DFT results

Crystal  Space group  Case  Functional  Result
Fe₇Pd₆  Pbam  -  r2SCAN  ΔH_f -0.05 eV/atom
Ba4AsTe2Br  I4/mmm  -  r2SCAN+rVV10  ΔH_f -1.98 eV/atom
Ca₅O₇Y₂  I4/mmm  -  r2SCAN  mass per unit volume 4.23 g/cm^3; cohesive energy of the solid 5.91 eV/atom; N(E_F) 0.089 per eV per atom
Al₇LiS₁₆V₅  P1  -  r2SCAN+rVV10  modulus of rigidity 45 GPa; Young's modulus of elasticity 113 GPa
Cr₃In₂O₁₂  Pbcn  -  HSE06  computed VBM–CBM gap 3.88 eV
C₃Cd₂Ti₄  P3̄m1  -  r2SCAN  K_0 141 GPa
C₅NbZr₄  I4/mmm  -  r2SCAN  mass per unit volume 6.78 g/cm^3; ΔE vs. competing phases 17 meV per atom; cohesive energy of the solid 7.66 eV/atom; N(E_F) 0.21 per eV per atom
sodium bismuth sulfide  C2/c  neutral Bi vacancy, Bi-rich  r2SCAN+rVV10  defect formation energy 3.31 eV
Ni2InSnO6  R3  -  r2SCAN  largest local moment 1.49 μ_B; μ_0M_s 0.00 T; ferromagnetic stabilization energy relative to the lowest competing magnetic order -2 meV per magnetic atom
CaPt₂Y  P4/mmm  -  r2SCAN  ΔH_f -1.14 eV/atom
Na₁₂O₁₇V₄  P1  -  r2SCAN  ΔH_f -2.25 eV/atom
AlF₇Pd  C222₁  -  r2SCAN  cell volume per atom 11.2 A^3/atom